Simulation summary

monoclinic HfO2 in P21/c, F on O's site next to F on O's site, charge -2, on the O site with 3 Hf at 2.04 to 2.14 Å, atom: F with 3 Hf at 2.16 to 2.80 Å, 1 F at 2.29 Å and 4 O at 2.43 to 2.74 Å, part of the defect
functional: HSE06 ΔSCF on r2SCAN geometries
remark: such values missed their lab check, which had only other elements
core-level F 1s binding-energy shift (relative to F on O's site at charge +1): -1.78 eV

the gas-phase reaction Co(iPr-amd)2 → Co(iPr-amd) + iPr-amd, iPr-amd: N,N'-diisopropylacetamidinato
functional: PBE0-D3(BJ)
shortest Co-N distance to the leaving ligand in the reactant: 2.012 Å
longest Co-N distance to the leaving ligand in the reactant: 2.016 Å
total Wiberg-Mayer bond order to the leaving ligand: 0.69
Bader charge on the leaving ligand in the reactant: -0.61 e
electronic dissociation energy to unrelaxed fragments: 451 kJ/mol

the reaction MoH2Cp2* → MoH2(Cp)* + (Cp)* on Si-terminated tetragonal MoSi2(112)
functional: harmonic transition-state theory on RPBE//rev-vdW-DF2
remark: DFT didn't follow the whole path
log10 of the forward rate constant in s⁻¹ (200 °C): 0.9
log10 of the forward rate constant in s⁻¹ (300 °C): 3.0
log10 of the forward rate constant in s⁻¹ (400 °C): 4.5
log10 of the reaction probability per collision from the gas (300 °C): -14.1

interstitially incorporated Mo in amorphous MoN, geometry-optimized from the largest cavities, site average
functional: r²SCAN
remark: a learned potential made the glass
Bader charge of Mo (at rest): 1.33 e
Bader volume of Mo (at rest): 12.3 Å³
magnetic moment of Mo (at rest): 0.0 μB
distance from Mo to its nearest atom (at rest): 2.03 Å